{"formula": "BeS4Zn3", "sg": "P-43m, #215", "case": "temperature: 300", "xc": "Boltzmann equation in r²SCAN", "mean phonon thermal conductivity at 300 K calculated with the r2SCAN functional [W m⁻¹ K⁻¹]": 18.0, "minimum over directions of the lattice thermal conductivity κl at 300 K from r2SCAN Boltzmann transport [W m⁻¹ K⁻¹]": 18.01, "max/min LTC anisotropy at 300 K (DFT-r2SCAN + BTE)": 1.00, "average relative linewidth ⟨Γ/ω⟩ at 300 K from the r2SCAN phonon Boltzmann equation [%]": 0.83, "off-diagonal share of the lattice thermal conductivity at 300 K from r2SCAN Boltzmann transport [%]": 1.06}
{"formula": "AcAlN2", "sg": "P2_1/c, #14", "xc": "hybrid DFT (HSE06)", "magnetic moment per atom [μB/atom]": 0.00}